DFT results

amorphous In-Ga oxide (In:Ga = 1:5), O atom (bonded to 1 In and 2 Ga at 1.86 to 2.08 Å), defect-free, quenched sample 6 by r2SCAN (remark: such values missed their lab check; a learned potential made the glass) => quadrupole coupling C_Q of ¹⁷O 5.10 MHz, field-gradient asymmetry η 0.57